Relaxed structures from a DFT study of Fe on Ga's site next to interstitial N in GaN (P63mc)

They can include metastable forms and reference structures, such as a clean host or a free molecule. Learned potentials proposed many of the starting structures, and made any amorphous part.

A periodic cell (FeGa149N151, charge +1, net moment 3 μB), relaxed in HSE06:
301
Lattice="15.9242 0 0 -7.9621 13.7908 0 0 0 15.534" pbc="T T T"
N 0.529 1.533 1.602
N 3.29 1.829 1.947
N 6.402 1.847 1.943
N 9.524 1.851 1.944
N 12.631 1.858 1.949
N 7.95 4.605 1.949
N -1.664 4.68 1.949
N -3.211 7.374 1.944
N 3.189 7.357 1.948
N 9.54 7.36 1.949
N -4.769 10.08 1.943
N -1.588 10.106 1.95
N 1.596 10.11 1.95
N 4.777 10.108 1.948
N -6.309 12.784 1.946
N 0.008 12.87 1.95
N -0.497 2.125 1.97
N 1.581 4.592 1.956
N 4.767 4.596 1.953
N 11.121 4.611 1.95
N -0.002 7.356 1.953
N 6.364 7.357 1.95
N 7.957 10.122 1.953
N -3.165 12.859 1.952
N 3.183 12.872 1.953
N 6.368 12.883 1.956
Ga 4.866 0.906 2.592
Ga 7.965 0.915 2.59
Ga 11.07 0.917 2.593
Ga 3.189 3.668 2.597
Ga 6.368 3.682 2.586
Ga 9.535 3.686 2.587
Ga 12.698 3.701 2.594
Ga 4.778 6.436 2.588
Ga 7.954 6.439 2.587
Ga 11.13 6.447 2.587
Ga -1.63 6.502 2.593
Ga 1.604 6.46 2.588
Ga -3.18 9.192 2.59
Ga 0.006 9.197 2.588
Ga 3.185 9.193 2.588
Ga 6.37 9.192 2.588
Ga 9.549 9.192 2.586
Ga -4.722 11.881 2.592
Ga -1.573 11.94 2.588
Ga 1.592 11.944 2.588
Ga 4.761 11.928 2.588
Ga 7.971 11.952 2.597
Ga 1.931 0.723 2.671
Ga 14.055 0.839 2.673
Ga -0.069 3.956 2.673
N 1.607 0.91 4.538
N 4.785 0.914 4.543
N 7.961 0.916 4.542
N 11.136 0.919 4.546
N 3.18 3.674 4.545
N 6.366 3.676 4.539
N 9.547 3.678 4.541
N 12.731 3.682 4.545
N -1.599 6.444 4.546
N 1.591 6.435 4.54
N 4.775 6.435 4.54
N 7.958 6.437 4.54
N 11.142 6.441 4.541
N -3.183 9.195 4.542
N 0.002 9.193 4.54
N 3.185 9.193 4.54
N 6.368 9.195 4.54
N 9.554 9.197 4.539
N -4.769 11.947 4.543
N -1.587 11.948 4.54
N 1.594 11.95 4.54
N 4.776 11.952 4.54
N 7.962 11.957 4.545
N 14.306 0.916 4.563
N -0.011 3.701 4.563
Ga -0.005 1.841 5.155
Ga 3.208 1.847 5.2
Ga 6.377 1.841 5.185
Ga 9.544 1.843 5.186
Ga 12.708 1.854 5.206
Ga -1.622 4.616 5.206
Ga 1.605 4.608 5.198
Ga 4.78 4.6 5.178
Ga 7.956 4.6 5.178
Ga 11.131 4.605 5.181
Ga -3.194 7.361 5.186
Ga -0.001 7.359 5.182
Ga 3.186 7.358 5.18
Ga 6.367 7.356 5.178
Ga 9.548 7.357 5.178
Ga -4.776 10.105 5.185
Ga -1.589 10.111 5.18
Ga 1.593 10.112 5.18
Ga 4.775 10.109 5.18
Ga 7.96 10.108 5.178
Ga -6.366 12.846 5.2
Ga -3.174 12.865 5.183
Ga 0.003 12.869 5.18
Ga 3.18 12.869 5.182
Ga 6.366 12.853 5.198
N 0.001 1.838 7.106
N 3.186 1.838 7.137
N 6.37 1.84 7.133
N 9.552 1.841 7.134
N 12.734 1.842 7.143
N -1.599 4.599 7.143
N 1.592 4.597 7.138
N 4.776 4.597 7.129
N 7.959 4.598 7.13
N 11.142 4.599 7.131
N -3.188 7.355 7.134
N -0.001 7.354 7.131
N 3.183 7.355 7.13
N 6.367 7.356 7.13
N 9.551 7.356 7.13
N -4.778 10.111 7.133
N -1.592 10.111 7.131
N 1.593 10.112 7.13
N 4.776 10.114 7.13
N 7.961 10.113 7.129
N -6.369 12.869 7.137
N -3.183 12.869 7.131
N 0.001 12.871 7.131
N 3.185 12.872 7.131
N 6.369 12.87 7.138
Ga 1.591 0.92 7.767
Ga 4.783 0.915 7.77
Ga 7.961 0.918 7.77
Ga 11.139 0.917 7.774
Ga 14.331 0.921 7.766
Ga -0.002 3.676 7.766
Ga 3.188 3.681 7.772
Ga 6.369 3.679 7.769
Ga 9.549 3.68 7.77
Ga 12.729 3.683 7.778
Ga -1.595 6.443 7.774
Ga 1.592 6.44 7.772
Ga 4.776 6.436 7.768
Ga 7.959 6.437 7.767
Ga 11.142 6.438 7.77
Ga -3.184 9.194 7.77
Ga 0.001 9.194 7.768
Ga 3.184 9.194 7.768
Ga 6.368 9.193 7.768
Ga 9.552 9.193 7.769
Ga -4.771 11.948 7.77
Ga -1.589 11.949 7.768
Ga 4.772 11.949 7.772
Ga 7.961 11.946 7.772
Ga 1.592 11.95 7.768
N 1.591 0.92 9.718
N 4.78 0.917 9.717
N 7.962 0.918 9.72
N 11.144 0.918 9.722
N 14.332 0.92 9.717
N -0.002 3.676 9.717
N 3.186 3.679 9.718
N 6.368 3.678 9.719
N 9.552 3.678 9.72
N 12.735 3.679 9.723
N -1.593 6.438 9.722
N 1.592 6.436 9.72
N 4.776 6.435 9.719
N 7.96 6.436 9.719
N 11.144 6.436 9.72
N -3.184 9.193 9.72
N 0.001 9.193 9.719
N 3.185 9.193 9.72
N 6.369 9.194 9.719
N 9.553 9.194 9.719
N -4.774 11.95 9.717
N 7.961 11.949 9.718
N -1.59 11.95 9.718
N 1.593 11.951 9.719
N 4.776 11.951 9.72
Ga 3.191 1.84 10.345
Ga 1.594 4.598 10.35
Ga -6.368 12.864 10.345
Ga 6.369 12.868 10.35
Ga -0.002 1.839 10.354
Ga 6.372 1.839 10.353
Ga 9.552 1.84 10.355
Ga 12.734 1.84 10.351
Ga -1.597 4.599 10.351
Ga 4.778 4.598 10.356
Ga 7.96 4.598 10.355
Ga 11.142 4.599 10.358
Ga -3.188 7.356 10.355
Ga 0 7.356 10.356
Ga 3.185 7.355 10.356
Ga 6.368 7.355 10.355
Ga 9.552 7.355 10.355
Ga -4.777 10.11 10.353
Ga -1.591 10.112 10.354
Ga 1.593 10.112 10.355
Ga 4.777 10.112 10.356
Ga 7.961 10.111 10.356
Ga -3.181 12.869 10.353
Ga 0.001 12.87 10.354
Ga 3.183 12.87 10.356
N -0.001 1.839 12.313
N 3.197 1.841 12.295
N 6.373 1.84 12.305
N 9.553 1.84 12.306
N 12.733 1.841 12.303
N -1.599 4.6 12.303
N 1.597 4.599 12.303
N 4.776 4.597 12.309
N 7.96 4.598 12.307
N 11.144 4.598 12.31
N -3.188 7.355 12.306
N 0.001 7.354 12.309
N 3.185 7.354 12.309
N 6.368 7.355 12.307
N 9.552 7.355 12.307
N -4.777 10.109 12.305
N -1.59 10.111 12.306
N 1.593 10.112 12.307
N 4.777 10.112 12.309
N 7.961 10.113 12.309
N -6.367 12.859 12.295
N -3.181 12.868 12.304
N 0.002 12.869 12.306
N 3.186 12.87 12.309
N 6.37 12.865 12.302
Ga 1.611 0.908 12.898
Ga 4.786 0.915 12.935
Ga 7.963 0.917 12.937
Ga 11.141 0.918 12.939
Ga 14.316 0.911 12.921
Ga -0.001 3.694 12.921
Ga 3.186 3.676 12.939
Ga 6.37 3.677 12.941
Ga 9.55 3.679 12.941
Ga 12.735 3.679 12.94
Ga -1.595 6.441 12.939
Ga 1.593 6.438 12.942
Ga 4.778 6.436 12.942
Ga 7.96 6.436 12.941
Ga 11.143 6.438 12.941
Ga -3.183 9.193 12.937
Ga 0.001 9.193 12.942
Ga 3.185 9.193 12.941
Ga 6.369 9.192 12.942
Ga 9.554 9.193 12.941
Ga -4.77 11.946 12.935
Ga -1.588 11.949 12.94
Ga 1.593 11.95 12.942
Ga 4.775 11.949 12.942
Ga 7.963 11.95 12.939
N 1.643 0.89 14.84
N 4.795 0.911 14.889
N 7.964 0.915 14.889
N 11.135 0.918 14.892
N 14.299 0.904 14.878
N -0.004 3.713 14.878
N 3.182 3.672 14.901
N 6.367 3.677 14.896
N 9.549 3.679 14.895
N 12.733 3.68 14.9
N -1.598 6.446 14.892
N 1.594 6.438 14.899
N 4.777 6.434 14.897
N 7.959 6.437 14.895
N 11.142 6.439 14.895
N -3.18 9.193 14.889
N 0.003 9.192 14.896
N 3.186 9.193 14.895
N 6.37 9.194 14.897
N 9.553 9.195 14.896
N -4.762 11.94 14.889
N -1.584 11.947 14.894
N 1.595 11.949 14.896
N 4.776 11.948 14.899
N 7.965 11.956 14.901
Fe 0.015 1.829 15.377
Ga 3.21 1.83 15.515
Ga 6.381 1.839 15.522
Ga 9.546 1.841 15.524
Ga 12.718 1.842 15.522
Ga -1.606 4.612 15.522
Ga 1.593 4.6 15.523
Ga 4.778 4.597 15.531
Ga 7.957 4.6 15.53
Ga 11.136 4.603 15.53
Ga -3.192 7.36 15.524
Ga -0.002 7.356 15.528
Ga 3.188 7.357 15.527
Ga 6.368 7.355 15.53
Ga 9.548 7.356 15.53
Ga -4.772 10.102 15.522
Ga -1.589 10.109 15.528
Ga 1.594 10.112 15.529
Ga 4.777 10.109 15.527
Ga 7.962 10.112 15.531
Ga -6.35 12.853 15.515
Ga -3.173 12.864 15.526
Ga 0.004 12.869 15.528
Ga 3.182 12.871 15.528
Ga 6.366 12.868 15.523

A periodic cell (FeGa149N151, net moment 4 μB), relaxed in HSE06:
301
Lattice="15.9242 0 0 -7.9621 13.7908 0 0 0 15.534" pbc="T T T"
Ga 1.583 4.576 -0.001
Ga 7.959 4.598 -0.001
Ga 11.145 4.598 0.002
Ga 0.001 7.351 0
Ga 6.369 7.355 -0.001
Ga 9.552 7.357 -0.001
Ga 1.595 10.112 0
Ga 3.189 12.872 0
Ga 6.383 12.89 -0.001
N 0.481 1.557 1.367
N 3.23 1.837 1.936
N 6.378 1.839 1.95
N -4.773 10.105 1.95
N -6.345 12.832 1.936
N -3.174 12.865 1.947
N 9.541 1.844 1.951
N 12.705 1.843 1.957
N -1.613 4.624 1.957
N 1.575 4.592 1.961
N 4.769 4.599 1.951
N 7.956 4.6 1.951
N 11.14 4.6 1.956
N -3.196 7.363 1.951
N -0.002 7.355 1.956
N 3.185 7.356 1.951
N 6.366 7.357 1.951
N 9.548 7.359 1.951
N -1.589 10.11 1.951
N 1.594 10.112 1.953
N 4.776 10.112 1.951
N 7.956 10.119 1.951
N 0.004 12.87 1.951
N 3.184 12.873 1.956
N 6.365 12.888 1.961
N -0.193 1.95 2.42
Fe 1.585 0.923 2.588
Ga 4.787 0.913 2.585
Ga 7.957 0.918 2.587
Ga 11.113 0.921 2.592
Ga 3.18 3.661 2.585
Ga 6.363 3.676 2.583
Ga 9.545 3.682 2.588
Ga 12.728 3.684 2.601
Ga 1.599 6.445 2.59
Ga 4.776 6.434 2.587
Ga 7.957 6.438 2.587
Ga 11.139 6.441 2.588
Ga -1.611 6.464 2.592
Ga -3.186 9.198 2.587
Ga 0.001 9.195 2.589
Ga 3.185 9.194 2.588
Ga 6.37 9.195 2.587
Ga 9.552 9.2 2.583
Ga -4.767 11.946 2.585
Ga -1.588 11.949 2.585
Ga 1.591 11.95 2.589
Ga 4.772 11.942 2.59
Ga 7.974 11.964 2.585
Ga 14.172 0.86 2.726
Ga -0.029 3.845 2.725
N 4.779 0.919 4.541
N 7.958 0.918 4.54
N 11.133 0.922 4.547
N 3.178 3.68 4.543
N 6.366 3.678 4.537
N 9.548 3.679 4.542
N -1.602 6.446 4.547
N 1.593 6.442 4.544
N 4.775 6.438 4.54
N 7.958 6.438 4.54
N 11.142 6.44 4.542
N -3.186 9.198 4.54
N -0.001 9.195 4.542
N 3.182 9.195 4.54
N 6.367 9.195 4.54
N 9.552 9.196 4.537
N 4.772 11.948 4.545
N -4.776 11.95 4.541
N -1.591 11.951 4.538
N 1.591 11.952 4.542
N 7.956 11.957 4.543
N 1.589 0.921 4.584
N 14.281 0.905 4.646
N -0.013 3.729 4.645
N 12.733 3.681 4.557
Ga -0.006 1.842 5.186
Ga 3.183 1.836 5.177
Ga 6.367 1.84 5.173
Ga 9.542 1.841 5.181
Ga 12.703 1.85 5.226
Ga -1.621 4.622 5.226
Ga 1.606 4.614 5.214
Ga 4.775 4.597 5.171
Ga 7.955 4.599 5.176
Ga 11.135 4.604 5.18
Ga -3.194 7.365 5.181
Ga -0.003 7.359 5.18
Ga 3.186 7.359 5.178
Ga 6.367 7.356 5.176
Ga 9.549 7.359 5.176
Ga -4.78 10.115 5.173
Ga -1.594 10.115 5.176
Ga 1.591 10.114 5.178
Ga 4.774 10.11 5.178
Ga 7.961 10.115 5.171
Ga 6.361 12.85 5.214
Ga -6.369 12.874 5.177
Ga -3.184 12.871 5.171
Ga -0.002 12.871 5.176
Ga 3.18 12.872 5.18
N -0.01 1.844 7.147
N 3.188 1.842 7.133
N 6.371 1.842 7.125
N 9.548 1.841 7.133
N 4.78 4.601 7.124
N 7.959 4.599 7.129
N 11.137 4.602 7.133
N -3.191 7.359 7.133
N -0.002 7.357 7.133
N 3.185 7.358 7.131
N 6.368 7.356 7.129
N 9.551 7.356 7.129
N -4.779 10.11 7.126
N -1.593 10.113 7.13
N 1.592 10.114 7.131
N 4.774 10.112 7.131
N 7.96 10.109 7.124
N -6.371 12.866 7.133
N -3.182 12.869 7.122
N 0 12.872 7.13
N 3.181 12.872 7.133
N 12.721 1.847 7.165
N -1.609 4.608 7.165
N 1.597 4.606 7.156
N 6.364 12.862 7.156
Ga 1.59 0.92 7.754
Ga 4.782 0.917 7.754
Ga 7.958 0.919 7.766
Ga 11.132 0.916 7.777
Ga 14.324 0.92 7.768
Ga -0.004 3.684 7.768
Ga 3.192 3.681 7.763
Ga 6.368 3.679 7.763
Ga 9.548 3.68 7.769
Ga 12.723 3.687 7.784
Ga -1.597 6.45 7.777
Ga 1.592 6.446 7.773
Ga 4.777 6.437 7.765
Ga 7.959 6.437 7.765
Ga 11.141 6.44 7.769
Ga -3.187 9.197 7.766
Ga -0.001 9.196 7.768
Ga 3.184 9.194 7.769
Ga 6.368 9.194 7.765
Ga 9.553 9.194 7.763
Ga -4.773 11.949 7.754
Ga 4.768 11.946 7.774
Ga 7.963 11.943 7.763
Ga -1.592 11.952 7.764
Ga 1.589 11.952 7.768
N 1.597 0.916 9.712
N 4.79 0.913 9.702
N 7.963 0.918 9.718
N 11.138 0.915 9.725
N 14.326 0.918 9.723
N -0.002 3.683 9.723
N 3.192 3.686 9.708
N 6.37 3.678 9.716
N 9.552 3.678 9.722
N 12.73 3.683 9.728
N -1.593 6.445 9.725
N 1.592 6.445 9.722
N 4.777 6.437 9.719
N 7.961 6.436 9.719
N 11.145 6.437 9.722
N -3.183 9.193 9.718
N 0.001 9.195 9.721
N 3.184 9.194 9.722
N 6.368 9.193 9.719
N 9.554 9.193 9.716
N -4.766 11.944 9.702
N -1.589 11.95 9.716
N 4.769 11.947 9.722
N 7.959 11.941 9.708
N 1.592 11.951 9.721
Ga 0.001 1.838 10.335
Ga 3.204 1.844 10.316
Ga 12.728 1.842 10.343
Ga -1.6 4.605 10.344
Ga 1.601 4.603 10.337
Ga -6.365 12.852 10.316
Ga -3.181 12.869 10.346
Ga 6.368 12.861 10.337
Ga 6.373 1.839 10.351
Ga 9.55 1.84 10.359
Ga 4.781 4.599 10.355
Ga 7.96 4.598 10.356
Ga 11.139 4.601 10.362
Ga -3.188 7.358 10.359
Ga 0 7.359 10.361
Ga 3.186 7.357 10.359
Ga 6.369 7.355 10.355
Ga 9.552 7.356 10.356
Ga -4.776 10.11 10.351
Ga -1.592 10.113 10.355
Ga 1.592 10.113 10.357
Ga 4.776 10.111 10.359
Ga 7.962 10.109 10.355
Ga 0 12.871 10.355
Ga 3.182 12.869 10.361
N 0.009 1.834 12.3
N 6.379 1.84 12.302
N 9.555 1.84 12.311
N 12.725 1.845 12.292
N 3.224 1.852 12.254
N -1.605 4.606 12.292
N 1.606 4.605 12.287
N 4.781 4.599 12.307
N 7.962 4.598 12.309
N 11.144 4.599 12.314
N -3.186 7.354 12.311
N 0.002 7.353 12.313
N 3.187 7.356 12.312
N 6.37 7.355 12.308
N 9.554 7.354 12.309
N -4.773 10.104 12.302
N -1.59 10.111 12.307
N 1.594 10.112 12.31
N 4.777 10.111 12.312
N 7.962 10.109 12.307
N -6.361 12.831 12.254
N -3.181 12.869 12.299
N 0.003 12.87 12.307
N 3.187 12.871 12.313
N 6.369 12.855 12.287
Ga 1.657 0.882 12.814
Ga 4.79 0.918 12.935
Ga 7.964 0.918 12.944
Ga 11.143 0.919 12.946
Ga 14.305 0.902 12.877
Ga 0.002 3.709 12.877
Ga 3.188 3.674 12.932
Ga 6.371 3.676 12.943
Ga 9.552 3.678 12.947
Ga 12.737 3.679 12.942
Ga -1.594 6.439 12.946
Ga 1.596 6.436 12.947
Ga 4.779 6.435 12.945
Ga 7.961 6.436 12.944
Ga 11.145 6.437 12.947
Ga -3.183 9.192 12.944
Ga 0.002 9.193 12.946
Ga 3.186 9.193 12.947
Ga 6.371 9.192 12.945
Ga 9.556 9.193 12.943
Ga -4.77 11.942 12.935
Ga 4.779 11.948 12.947
Ga -1.59 11.95 12.942
Ga 1.594 11.951 12.946
Ga 7.967 11.951 12.932
N 1.701 0.857 14.717
N 14.314 0.914 14.83
N -0.004 3.695 14.831
N 4.796 0.914 14.885
N 7.969 0.917 14.896
N 11.153 0.921 14.9
N 3.178 3.671 14.888
N 6.368 3.676 14.897
N 9.554 3.679 14.9
N 12.741 3.677 14.9
N -1.591 6.429 14.9
N 1.592 6.424 14.903
N 4.777 6.433 14.898
N 7.961 6.436 14.897
N 11.146 6.435 14.9
N -3.18 9.189 14.896
N 0.004 9.189 14.899
N 3.187 9.192 14.899
N 6.372 9.195 14.898
N 9.555 9.195 14.897
N -4.764 11.938 14.885
N -1.584 11.947 14.894
N 1.598 11.951 14.899
N 4.787 11.958 14.903
N 7.964 11.961 14.888
Ga 0.074 1.796 15.103
Ga 3.189 1.824 15.518
Ga 6.374 1.836 15.532
Ga 9.556 1.839 15.532
Ga 12.749 1.839 15.53
Ga -1.588 4.588 15.53
Ga 4.771 4.591 15.531
Ga -3.185 7.353 15.532
Ga 3.185 7.351 15.531
Ga -4.772 10.111 15.532
Ga -1.59 10.111 15.532
Ga 4.781 10.115 15.531
Ga 7.964 10.121 15.531
Ga -6.355 12.875 15.518
Ga -3.18 12.868 15.526
Ga 0.004 12.87 15.532

A periodic cell (FeGa149N151, charge -1, net moment 3 μB), relaxed in HSE06:
301
Lattice="15.9242 0 0 -7.9621 13.7908 0 0 0 15.534" pbc="T T T"
Ga 4.851 4.604 0.008
Ga 7.962 4.601 0.004
Ga 11.072 4.604 0.008
Ga 0 7.333 0.005
Ga -3.2 7.367 0
Ga 3.199 7.367 0
Ga 6.376 7.365 0.001
Ga 9.547 7.365 0.001
Ga -4.775 10.108 0.001
Ga 4.774 10.108 0.001
Ga 7.962 10.117 -0.001
Ga -6.361 12.857 -0.001
Ga 6.36 12.857 -0.001
Ga -1.798 4.641 0.067
Ga 1.798 4.641 0.067
N 0 1.836 1.981
N 3.192 1.841 1.953
N 6.373 1.84 1.955
N 9.55 1.84 1.955
N 12.732 1.841 1.953
N -1.616 4.614 1.988
N 1.615 4.614 1.988
N 4.794 4.603 1.965
N 7.962 4.601 1.959
N 11.13 4.603 1.965
N -3.19 7.358 1.956
N 0 7.353 1.959
N 3.189 7.358 1.956
N 6.372 7.359 1.956
N 9.551 7.359 1.956
N -4.777 10.11 1.955
N -1.593 10.111 1.953
N 1.592 10.111 1.953
N 4.776 10.11 1.955
N 7.962 10.112 1.954
N -6.367 12.861 1.957
N -3.183 12.868 1.952
N 0 12.869 1.953
N 3.182 12.868 1.952
N 6.366 12.861 1.957
Ga 1.576 0.928 2.565
Ga 4.775 0.919 2.582
Ga 7.962 0.917 2.589
Ga 11.148 0.919 2.582
Ga 14.348 0.928 2.565
Ga 0 3.654 2.556
Ga 3.202 3.669 2.601
Ga 6.376 3.675 2.597
Ga 9.547 3.675 2.597
Ga 12.721 3.669 2.601
Ga -1.597 6.446 2.606
Ga 1.596 6.446 2.606
Ga 4.782 6.439 2.593
Ga 7.962 6.438 2.592
Ga 11.142 6.439 2.593
Ga -3.187 9.196 2.59
Ga 0 9.194 2.587
Ga 3.186 9.196 2.59
Ga 6.371 9.197 2.59
Ga 9.553 9.197 2.59
Ga -4.779 11.953 2.587
Ga -1.594 11.951 2.586
Ga 1.593 11.951 2.586
Ga 4.778 11.953 2.587
Ga 7.962 11.956 2.585
N 1.6 0.916 4.539
N 4.782 0.917 4.539
N 7.962 0.917 4.543
N 11.141 0.917 4.539
N 14.324 0.916 4.539
N 0 3.688 4.533
N 6.373 3.676 4.548
N 9.55 3.676 4.548
N 4.779 6.439 4.546
N 7.962 6.436 4.546
N 11.144 6.439 4.546
N -3.185 9.196 4.544
N 0 9.197 4.541
N 3.184 9.196 4.544
N 6.369 9.195 4.544
N 9.554 9.195 4.544
N -4.774 11.95 4.542
N 4.773 11.95 4.542
N -1.592 11.951 4.542
N 1.591 11.951 4.542
N 7.962 11.95 4.541
N 3.192 3.678 4.55
N 12.732 3.678 4.55
N -1.595 6.444 4.553
N 1.594 6.444 4.553
Ga 0 1.84 5.149
Ga 3.185 1.833 5.17
Ga 6.369 1.836 5.178
Ga 9.554 1.836 5.178
Ga 12.738 1.833 5.17
Ga -1.591 4.596 5.169
Ga 1.59 4.596 5.169
Ga 4.781 4.598 5.179
Ga 7.962 4.598 5.183
Ga 11.143 4.598 5.179
Ga -3.189 7.359 5.181
Ga 0 7.361 5.18
Ga 3.188 7.359 5.181
Ga 6.37 7.358 5.18
Ga 9.553 7.358 5.18
Ga -4.778 10.115 5.178
Ga -1.593 10.114 5.178
Ga 1.592 10.114 5.178
Ga 4.777 10.115 5.178
Ga 7.962 10.117 5.177
Ga -6.369 12.874 5.168
Ga -3.185 12.872 5.175
Ga 0 12.87 5.177
Ga 3.184 12.872 5.175
Ga 6.368 12.874 5.168
N 0 1.837 7.113
N 3.189 1.837 7.123
N 6.37 1.838 7.132
N 9.553 1.838 7.132
N 12.734 1.837 7.123
N -1.595 4.599 7.124
N 1.594 4.599 7.124
N 4.782 4.6 7.13
N 7.962 4.598 7.134
N 11.142 4.6 7.13
N -3.189 7.358 7.131
N 0 7.361 7.128
N 3.189 7.358 7.131
N 6.37 7.356 7.133
N 9.553 7.356 7.133
N -4.777 10.113 7.131
N -1.593 10.114 7.132
N 1.592 10.114 7.132
N 4.777 10.113 7.131
N 7.962 10.112 7.13
N -6.369 12.867 7.123
N -3.184 12.871 7.129
N 0 12.87 7.131
N 3.183 12.871 7.129
N 6.368 12.867 7.123
Ga 1.594 0.918 7.749
Ga 14.33 0.918 7.749
Ga 4.776 0.919 7.767
Ga 7.962 0.919 7.768
Ga 11.147 0.919 7.767
Ga 0 3.673 7.752
Ga 3.188 3.675 7.754
Ga 6.37 3.677 7.768
Ga 9.554 3.677 7.768
Ga 12.736 3.675 7.754
Ga -1.593 6.439 7.756
Ga 1.593 6.439 7.756
Ga 4.778 6.436 7.768
Ga 7.962 6.437 7.769
Ga 11.145 6.436 7.768
Ga -3.186 9.195 7.769
Ga 0 9.196 7.77
Ga 3.185 9.195 7.769
Ga 6.37 9.195 7.768
Ga 9.554 9.195 7.768
Ga -4.778 11.953 7.764
Ga -1.594 11.953 7.768
Ga 1.593 11.953 7.768
Ga 4.777 11.953 7.764
Ga 7.962 11.953 7.762
N 1.601 0.912 9.697
N 4.778 0.918 9.718
N 7.962 0.918 9.72
N 11.145 0.918 9.718
N 14.322 0.912 9.697
N 0 3.672 9.704
N 3.192 3.675 9.701
N 6.37 3.677 9.718
N 9.553 3.677 9.718
N 12.731 3.675 9.701
N -1.593 6.447 9.702
N 1.592 6.447 9.702
N 4.777 6.436 9.719
N 7.962 6.437 9.72
N 11.146 6.436 9.719
N -3.185 9.195 9.72
N 0 9.195 9.722
N 3.184 9.195 9.72
N 6.369 9.194 9.719
N 9.554 9.194 9.719
N -4.775 11.95 9.715
N 4.774 11.95 9.715
N -1.593 11.952 9.721
N 1.592 11.952 9.721
N 7.962 11.951 9.712
Ga 0 1.814 10.322
Ga -1.603 4.604 10.321
Ga 1.602 4.604 10.321
Ga 3.182 1.841 10.354
Ga 6.368 1.838 10.357
Ga 9.555 1.838 10.357
Ga 12.742 1.841 10.354
Ga 4.776 4.595 10.357
Ga 7.962 4.597 10.355
Ga 11.147 4.595 10.357
Ga -3.185 7.355 10.356
Ga 0 7.353 10.354
Ga 3.184 7.355 10.356
Ga 6.369 7.356 10.357
Ga 9.554 7.356 10.357
Ga -4.778 10.114 10.356
Ga -1.593 10.114 10.358
Ga 1.592 10.114 10.358
Ga 4.777 10.114 10.356
Ga 7.962 10.116 10.356
Ga -6.369 12.87 10.353
Ga -3.187 12.872 10.358
Ga 0 12.871 10.358
Ga 3.186 12.872 10.358
Ga 6.368 12.87 10.353
N 0 1.778 12.255
N 3.187 1.845 12.301
N 6.371 1.838 12.307
N 9.552 1.838 12.307
N 12.736 1.845 12.301
N -1.606 4.615 12.252
N 1.605 4.615 12.252
N 4.779 4.598 12.304
N 7.962 4.599 12.304
N 11.144 4.598 12.304
N -3.187 7.355 12.309
N 0 7.353 12.31
N 3.186 7.355 12.309
N 6.37 7.356 12.309
N 9.553 7.356 12.309
N -4.776 10.109 12.307
N -1.592 10.111 12.311
N 1.591 10.111 12.311
N 4.775 10.109 12.307
N 7.962 10.111 12.307
N -6.366 12.859 12.297
N -3.185 12.871 12.309
N 0 12.87 12.309
N 3.184 12.871 12.309
N 6.365 12.859 12.297
Ga 0 3.622 12.806
Ga 4.773 0.923 12.949
Ga 7.962 0.919 12.946
Ga 11.15 0.923 12.949
Ga 6.369 3.678 12.942
Ga 9.554 3.678 12.942
Ga -1.593 6.422 12.937
Ga 1.593 6.422 12.937
Ga 4.779 6.432 12.944
Ga 7.962 6.435 12.944
Ga 11.145 6.432 12.944
Ga -3.186 9.191 12.943
Ga 0 9.188 12.948
Ga 3.185 9.191 12.943
Ga 6.37 9.195 12.944
Ga 9.554 9.195 12.944
Ga -4.78 11.95 12.948
Ga -1.594 11.952 12.946
Ga 1.593 11.952 12.946
Ga 4.779 11.95 12.948
Ga 7.962 11.956 12.944
Ga 1.601 0.913 12.963
Ga 14.323 0.913 12.963
Ga 3.171 3.681 12.956
Ga 12.752 3.681 12.956
N -0.691 3.444 14.704
N 0.69 3.444 14.704
N 1.681 0.842 14.884
N 14.242 0.842 14.884
N 4.802 0.91 14.898
N 7.962 0.909 14.898
N 11.121 0.91 14.898
N 3.325 3.681 14.901
N 6.407 3.671 14.893
N 9.517 3.671 14.893
N 12.598 3.681 14.901
N -1.612 6.44 14.9
N 1.611 6.44 14.9
N 4.792 6.444 14.901
N 7.962 6.439 14.899
N 11.132 6.444 14.901
N -3.185 9.193 14.896
N 0 9.177 14.902
N 3.184 9.193 14.896
N 6.37 9.195 14.898
N 9.553 9.195 14.898
N -4.762 11.926 14.897
N -1.588 11.942 14.899
N 1.588 11.942 14.899
N 4.762 11.926 14.897
N 7.962 11.94 14.896
Fe 0 1.817 15.411
Ga 3.188 1.834 15.522
Ga 6.376 1.834 15.532
Ga 9.547 1.834 15.532
Ga 12.736 1.834 15.522
Ga -1.591 10.106 15.532
Ga 1.59 10.106 15.532
Ga -3.185 12.867 15.528
Ga 0 12.866 15.532
Ga 3.184 12.867 15.528
